Calculated properties

Q: What does PBEsol+DMFT give for a neutral vacant Ni site (Va<sub>Ni</sub>) in α-K<sub>3</sub>NiO<sub>2</sub> (calculated in a cell of 24 atoms)?
A: The largest paramagnetic-state d-shell local moment at long times is 1.026 Bohr magnetons and the instantaneous d-shell moment (maximum over sites) is 1.149 Bohr magnetons.

Task: estimate the TASK result for a Cl dopant on a Br site (Cl<sub>Br</sub>) in a sheet of ZrS<sub>2</sub>Br<sub>2</sub> (6.25% Cl substitution) (remark: doubtful: the result may have an error that comes from the set-up or the analysis).
Answer: conduction band minimum below the vacuum level 4.24 eV

Task: estimate the AM05 result for Sc<sub>3</sub>CAs [Cmcm, #63].
Answer: average DOS within approximately ±0.4 eV of the Fermi level 0.743 states/eV per atom

Task: estimate the DFT (r2SCAN) result for Zr substituting for La in La3Se4 [I-43d] (1 in 12).
Answer: ΔE<sub>sub</sub> 2.33 eV